formula  symmetry  case  theory  remark  result  measured
monoclinic Mo₂Ti₂Si₃Ge  #6  -  DFT (PBE)  doubtful: it includes the strain energy of another functional's geometry  formation energy -0.33 eV/atom  -
hexagonal Sc₅GaN₆  #187  -  revPBE  -  computed minimum direct band gap 1.657 eV  -
monoclinic FeMn₃Te₄  #12  -  MACE-MPA-0 (machine-learned potential)  -  formation energy -0.07 eV/atom  -
Ta4Co7Ag  C2/m  -  DFT (PBEsol)  -  avg. NN distance at the Ag site (6 neighbors) 2.421 Å  -
GaB7P8  Pmm2  -  r2SCAN+D3(BJ)  -  density ρ 2.379 g cm⁻³; average nearest-neighbor distance 1.878 Å; unit cell dimension a 3.273 Å; cell length b 14.65 Å; c 5.723 Å; avg. NN distance at the Ga site (3 neighbors) 2.042 Å  -
tetragonal MoGeSi  #107  +1% biaxial strain in the (001) plane  PET-MAD-S 1.6 (machine-learned potential)  -  energy relative to the unstrained structure 3.735 meV/atom; average in-plane stress (tensile positive) 4.227 GPa  -
Ti4Si3Ge  P2/m  -  DFT (PBE)  -  formation energy -0.50 eV/atom  -
tetragonal lutetium niobate (LuNbO₄)  #115  -  PET-OMAD-S (machine-learned potential)  -  mean atomic volume 11.1 Å³ per atom  -
2H-silver  -  -  EAM (force field)  -  K0 105 GPa  Ag (phase not stated): bulk modulus 107.7 GPa (100 K)
monoclinic magnesium metastannate (MgSnO₃)  #12  -  DFT (PBEsol)  -  avg. NN distance at the Mg site (4 neighbors) 1.963 Å  -
FeOCl  -  sheet  HSE06 hybrid DFT  not the ground state  largest single-site spin moment (m_max) 3.905 μB  -
tetragonal HfTiSi₂O₈  #119  -1.2% biaxial strain in the (001) plane  DFT (PBE)  -  mean atomic volume 10.3 Å³ per atom  -
orthorhombic Zn₂SbTaAs₄  #25  -  MACE-MPA-0 (machine-learned potential)  -  K0 63 GPa  -
HfTiB2  Pmc21  -3% biaxial strain in the (001) plane  DFT (PBE)  -  N(E) within ~0.2 eV of EF 0.483 states/eV per atom; energy relative to the unstrained structure 31.76 meV/atom; average in-plane stress (tensile positive) -15.10 GPa  -
B20 cobalt monosilicide  -  -  DFT-LDA  -  mean atomic volume 10.4 Å³ per atom  -
CoPd  C2/m  +1% biaxial strain in the (100) plane  r2SCAN meta-GGA  -  N(E) within ~0.2 eV of EF 0.870 states/eV per atom; mean Fermi velocity ⟨vF⟩ 3.363 10⁵ m/s; degree of spin polarisation around EF -72.03 %; largest single-site spin moment (m_max) 2.200 μB; energy relative to the unstrained structure 2.651 meV/atom; average in-plane stress (tensile positive) 3.078 GPa  unstrained CoPd (phase not stated): ordered moment 1.97 μB (for Co, neutron diffraction)